Calculated properties

## Rb2NaZnF6 (Fm-3m, No. 225)
DFT (r2SCAN) results
remark: without LO-TO splitting
top zone-centre optical mode: 453 cm-1

## ordered Ba0.75Sr0.25ZnIn (Pm, No. 6)
PET-OMAD-S (machine-learned potential) results
E_f: -0.35 eV/atom

## AgMn2InTe4 (I-42m, No. 121), -0.75% equibiaxial strain in (001)
MACE-MPA-0+D3(BJ) (machine-learned potential) results
atomic volume: 31.9 Å^3/atom

## MgGeN2 (I-42d)
DFT (PBEsol) results
elastic stiffness constant C13: 135.6 GPa
elastic stiffness constant C33: 176.2 GPa
elastic stiffness constant C44: 134.7 GPa
ν_VRH: 0.283
polycrystalline longitudinal sound velocity: 7.691 km s⁻¹
polycrystalline transverse sound velocity: 4.229 km s⁻¹

## calcium hexafluorosilicate (CaSiF6) (Fm-3m, No. 225), using the CaTiF6 cell parameters
hybrid DFT (HSE06) results
calculated energy gap: 8.97 eV

## ScZr2 (I4/mmm, No. 139)
DFT (PBEsol) results
remark: doubtful
e-ph resistivity at 300 K (I ∥ ab): 76.02 μΩ·cm
c-axis resistivity due to electron-phonon scattering at 300 K: 108.1 μΩ·cm
electron-phonon coupling parameter: 1.341
average distance an electron travels between collisions at 300 K: 1.388 nm

## Bi2In2SO5 (P1)
evGW0@r2SCAN results
calculated energy gap: 2.40 eV

## Be2Ti (P6/mmm, No. 191)
MS-B86bl results
atomic volume: 11.5 Å^3/atom

## LiSc2TaO6 (R3), +1.5% biaxial strain in the (0001) plane
G0W0+BSE results
EB of the lowest-lying direct exciton: 1.130 eV
first bright exciton energy EX: 5.167 eV
589 nm refractive index with excitonic contributions included: 2.118

## Cu2Al (Cmcm)
DFT (r2SCAN) results
atomic volume: 12.3 Å^3/atom

## ordered Ta0.5Nb0.5P (Pmm2, No. 25), +1.5% equibiaxial strain in (010)
HSE12s results
calculated energy gap: 0.00 eV

## Zr6BSi2 (P-62m)
hybrid DFT (HSE06) results
density of states N(E) averaged over approximately EF ± 0.2 eV: 0.534 states/eV per atom